Cu2ZnTeO6 (C2/c) / DFT-r2SCAN / nearest neighbours (Cu–O): 1.89 Å / nearest neighbours (Te–O): 1.91 Å / nearest neighbours (Zn–O): 1.93 Å
TiPd8Cu2 (C2/m) / DFT-r2SCAN / interband ε2 (3 eV): 14 / interband ε2 (5 eV): 5.4
FeCo5 (Cmmm) / DFT-r2SCAN / resistivity times mean free path along worst axis: 9.10 ×10⁻¹⁶ Ω m² / spin polarisation of current: 54 %
W2Ru6B (Fm-3m) / DFT-r2SCAN / plasma frequency: 5.16 eV / rms Fermi velocity: 5.98 ×10⁵ m/s / resistivity times mean free path: 11.8 ×10⁻¹⁶ Ω m²
Sr2CuAu3As4 (P-4m2) / DFT-r2SCAN / mean Bader charge (Sr): 1.47 e / mean Bader charge (Cu): 0.19 e / mean Bader charge (Au): -0.57 e / mean Bader charge (As): -0.35 e
GaAl3 (Pmmm) / DFT-r2SCAN / calculated band gap: 0.00 eV
V6WMo3 (P21/m) / DFT-r2SCAN / resistivity times mean free path along worst axis: 9.33 ×10⁻¹⁶ Ω m² / spin polarisation of current: 30 %
Sr8AlRh3O16 (I-42m) / DFT-r2SCAN / volume: 13.4 Å³/atom
BaGeB2S6 (P1) / DFT-r2SCAN / electron mass (at 17° from the normal to the ab plane): 0.65 m_e / electron mass (at 17° from b): 2.4 m_e / electron mass (at 16° from a): 5.1 m_e
Pd2AuSn4 (C2/m) / DFT-r2SCAN / volume: 22.1 Å³/atom
LiSc3Pa3S8 (R-3m) / DFT-r2SCAN / field gradient Vzz (Li): 0.00 ×10²¹ V/m² / field gradient Vzz (Sc): -0.45 ×10²¹ V/m² / field gradient's asymmetry (Sc): 0.50 / quadrupole coupling size (Sc): 2.41 MHz / highest NQR line (Sc): 0.503 MHz
Y6Zn2S (P21/c) / DFT-r2SCAN / states at the Fermi level: 0.50 per eV per atom
AgIr2S4 (Fd-3m) / DFT-r2SCAN / states at Fermi level with spin-orbit coupling: 0.64 per eV per atom
Na3Sc2PaTe6 (C2/m) / r2SCAN+rVV10 / calculated band gap with spin-orbit coupling: 0.00 eV
WMoSeS3 (P3m1) / r2SCAN+rVV10 shifted to the HSE06 gap / refractive index at long wavelengths: 3.45 / electronic permittivity: 11.9 / refractive index at 589 nm: 4.40 / birefringence at long wavelengths: 0.754 / birefringence at 589 nm: 1.717 / onset of direct absorption at 1 per μm: 1.99 eV
ScVPd14 (P4/mmm) / DFT-r2SCAN / magnetisation: 0.061 T / spin polarisation at Fermi level: 23 %
Ba2TiNbO6 (Fm-3m) / r2SCAN+U / calculated band gap: 0.00 eV
PdPaF6 (P-1) / r2SCAN+rVV10 / net moment: 0.12 μB/atom
Pd7BiSb2 (I4/mmm) / DFT-r2SCAN / colour CIELAB (L*): 80 / colour CIELAB (a*): 1 / colour CIELAB (b*): 6 / colour CIELAB (C*): 6
TbDySi2O7 (C2) / DFT-r2SCAN / mean Bader charge (Tb): 2.27 e / mean Bader charge (Dy): 2.27 e / mean Bader charge (Si): 3.33 e / mean Bader charge (O): -1.60 e
ScNiRuGa (F-43m) / DFT-r2SCAN / unscreened plasma energy of free electrons: 2.86 eV / lowest plasmon: 15.38 eV / sunlight absorbed by an opaque piece: 45 % / daylight through a 10 nm film: 31 % / mean interband ε2 from 800 to 2500 nm: 46
C4H5ON2I (P-1) / r2SCAN+rVV10 / elastic constant (C24): -1.6 GPa / elastic constant (C25): 2.2 GPa / elastic constant (C26): -8.6 GPa / elastic constant (C34): -1.0 GPa / elastic constant (C35): -1.0 GPa / elastic constant (C36): 0.2 GPa
Pd5Bi (C2/m) / DFT-r2SCAN / electrons per atom (filled shells, Pd 4d): 9.4 / band centre from the Fermi level (filled shells, Pd 4d): -2.50 eV / electrons per atom (filled shells, Bi 6s): 1.7 / band centre from the Fermi level (filled shells, Bi 6s): -11.41 eV / electrons per atom (filled shells, Bi 6p): 2.9 / band centre from the Fermi level (filled shells, Bi 6p): -4.53 eV
Ta4Rh5Ir (P-1) / DFT-r2SCAN / volume: 15.3 Å³/atom
Rb3Ac2InO6 (C2/m) / DFT-r2SCAN / electron mass (at 5° from a): 0.37 m_e / electron mass (along b): 0.38 m_e / electron mass (at 5° from the normal to the ab plane): 0.42 m_e
RbYPo2 (R-3m) / r2SCAN+rVV10 / mean Bader basin volume (Rb): 30.2 Å³ / mean Bader basin volume (Y): 17.5 Å³ / mean Bader basin volume (Po): 54.6 Å³
V2Rh3Cu (P2/m) / DFT-r2SCAN / nearest neighbours (V–Rh): 2.55 Å / nearest neighbours (Rh–Cu): 2.62 Å
C12H18N2Zn (P-1) / r2SCAN+rVV10 / mean Bader basin volume (N): 13.2 Å³ / mean Bader basin volume (H): 7.1 Å³ / mean Bader basin volume (Zn): 13.8 Å³ / mean Bader basin volume (C): 9.4 Å³
Bi2CrPaO6 (P1) / r2SCAN+U shifted to the HSE06 gap / refractive index at long wavelengths: 2.37 / electronic permittivity: 5.62 / refractive index at 589 nm: 2.62 / birefringence at long wavelengths: 0.299 / birefringence at 589 nm: 0.547 / onset of direct absorption at 1 per μm: 2.25 eV
Ti2MnGa2 (P4/mbm) / DFT-r2SCAN / field gradient Vzz (Ti): -2.22 ×10²¹ V/m² / field gradient's asymmetry (Ti): 0.12 / quadrupole coupling size (Ti): 13.3 MHz / highest NQR line (Ti): 2.84 MHz / field gradient Vzz (Mn): 2.78 ×10²¹ V/m² / field gradient's asymmetry (Mn): 0.00
Ca2Co7 (R-3m) / DFT-r2SCAN / mean Bader charge (Ca): 1.29 e / mean Bader charge (Co): -0.37 e
Ce4US10 (I4/m) / DFT-r2SCAN / net moment: 0.13 μB/atom